{"compound": "Cl6CrLa", "space_group": "Fm-3m, No. 225", "method": "PBEsol+U", "remark": "doubtful", "effective mass of electrons [m₀]": 0.73}